r2SCAN with HSE06 band edges run on cubic In₂ZnS₄, antisite zinc on the indium sublattice (Zn_In) finished: charge-state transition level (+3/-1) referenced to the VBM = 0.70 eV, charge-state transition level (+3/-1) under the CBM = 1.66 eV
r2SCAN with HSE06 band edges run on rock-salt CaS (Fm-3m), Na on Ca's site (remark: further charges may be stable) finished: zero-phonon line for electron capture in charge state 0 = 3.04 eV
r2SCAN with HSE06 band edges run on geikielite (TiMgO₃), chlorine substituting for oxygen (Cl_O), in the growth that favours it most (remark: further charges may be stable) finished: formation energy (charge +1, Fermi level at VBM) = -1.89 eV, formation energy (charge 0, Fermi level at VBM) = 2.16 eV
r2SCAN with HSE06 band edges run on CuAl3As2Se2 (P-4m2), O on As's site finished: E_ZPL (hole capture, initial charge 0) = 1.02 eV, lattice reorganization energy λ (h⁺ capture, initial q = 0) = 0.46 eV, average phonon energy for hole capture in charge state 0 = 29 meV, HR factor S, lower limit (h⁺ capture, charge state 0) = 15.7, classical barrier ΔE_b for non-radiative hole capture in the 0 charge state = 0.17 eV, peak photon energy emitted if hole capture by the 0 charge state is radiative = 0.56 eV
r2SCAN+rVV10 with HSE06 band edges run on monoclinic Ga₂Ag₂TeSe₃ (C2), antisite tellurium on the selenium sublattice (Te_Se), site 4c at 0.25 0.23 0.29, in the growth that favours it most finished: formation energy (charge +1, Fermi level at VBM) = 0.31 eV, formation energy (charge 0, Fermi level at VBM) = 0.05 eV
r2SCAN with HSE06 band edges run on orthorhombic AlLa₃O₆ (Cmc2₁), native aluminum interstitial (Alᵢ), in the growth that favours it most (remark: further charges may be stable) finished: formation energy with the Fermi level at midgap = 0.43 eV
r2SCAN meta-GGA run on Sc4NiPt2Zn (R-3m), (11-20) surface, ending in Sc4NiPt2Zn over Sc4NiPt2Zn finished: vacuum work function = 3.6 eV
r2SCAN meta-GGA run on zircon-type VLaO₄, La–V exchange defect, charge: 0 (remark: ends as another defect, in which an exchanged atom lies far from the site that it was given) finished: antisite pair formation energy (nearby sites) = 5.92 eV
r2SCAN with HSE06 band edges run on Sm(IO3)3 (P21/c), Er on Sm's site (remark: 4f levels left out) finished: charge-state transition level (0/-2) referenced to the VBM = 3.68 eV, charge-state transition level (0/-2) under the CBM = 1.31 eV
r2SCAN with HSE06 band edges run on α-Al2O3 (R-3c), Be on Al's site, in the growth that favours it most finished: formation energy (charge +3, Fermi level at VBM) = 1.97 eV, formation energy (charge +2, Fermi level at VBM) = 2.17 eV, formation energy (charge +1, Fermi level at VBM) = 2.41 eV, formation energy (charge 0, Fermi level at VBM) = 2.25 eV, formation energy (charge -1, Fermi level at VBM) = 4.38 eV
DD-RSH-CAM run on BiO(IO3) (Pca21), Pb on Bi's site finished: charge-state transition level (+1/-1) referenced to the VBM = 1.43 eV, charge-state transition level (+1/-1) under the CBM = 2.79 eV
HSE06 hybrid DFT run on monoclinic Ti₃Bi₄O₁₂ (Pc), (010)-oriented surface, terminated by 2 O over 2 O and O, from the bulk band edges finished: ionization potential = 7.2 eV